{"compound": "Al4AsGa2N5", "space_group": "P3m1", "method": "M06-SX", "computed band gap [eV]": 0.00}
{"compound": "GeO8Zr3", "space_group": "I-42m", "method": "HSE06", "lattice constant a [Å]": 5.003, "lattice constant c [Å]": 10.46, "density [g/cm³]": 6.019, "mean distance to the nearest neighbour [Å]": 1.940, "shortest distance from O to its first shell of neighbours [Å]": 1.772, "longest distance from O to its first shell of neighbours [Å]": 2.170, "lab value": "a = 5.005, c = 10.55 Å (neutron diffraction)"}
{"compound": "MnAu2Sn", "space_group": "Fm-3m", "system": "-1.5% uniaxial strain along [111]", "method": "PBEsol+SOC", "density of states within about 0.2 eV of the Fermi level [states/eV per atom]": 0.340, "largest spin moment on one atom [μB]": 3.887, "largest orbital moment on one atom, in size [μB]": 0.014}
{"compound": "SiO2", "space_group": "P6222", "system": "+1.6% uniaxial strain along [0001]", "method": "PBEsol", "remark": "doubtful", "hole mass (harmonic mean over directions) [m_e]": 2.525}
{"compound": "Al2Ge2O7", "space_group": "C2/m", "system": "at a pressure of 9 GPa", "method": "LDA", "electron effective mass [electron masses]": 0.38}
{"compound": "B20 MnSi", "method": "HSE06", "density of states within about 0.2 eV of the Fermi level [states/eV per atom]": 0.303, "spin polarisation near the Fermi level [%]": -11.12, "largest spin moment on one atom [μB]": 2.810, "lab value": "ordered moment 0.4 μB (B20, for Mn, approximate, helical ordered state)"}
{"compound": "Nb4Ta3W2", "space_group": "P-3m1", "system": "in the unit cell of Nb4W2Mo3", "method": "BEEF-vdW", "remark": "doubtful", "density of states within about 0.2 eV of the Fermi level [states/eV per atom]": 0.999}
{"compound": "SeSn3Te2", "space_group": "C2/c", "method": "SOGGA", "volume [Å³ per atom]": 28.9}
{"compound": "BeGeNa2S4", "space_group": "I-4", "method": "MS2", "remark": "doubtful: it includes the strain energy of another functional's geometry", "formation energy [eV per atom]": -1.02}
{"compound": "Au4Mo", "space_group": "C2/m", "system": "+2% isotropic strain within the (010) plane", "method": "PBEsol+DMFT", "largest lasting moment of a d shell in the paramagnet [μB]": 1.650, "largest instantaneous moment of a d shell [μB]": 2.431}
{"compound": "HfPdSb", "space_group": "P-62m", "system": "+0.5% biaxial strain in the (0001) plane", "method": "CHGNet 0.3.0 (machine-learned potential)", "energy relative to the unstrained cell [meV/atom]": 0.187, "mean in-plane stress, positive in tension [GPa]": 0.239}
{"compound": "GeSi", "space_group": "P3m1", "method": "PET-OMat-S (machine-learned potential)", "volume [Å³ per atom]": 22.0}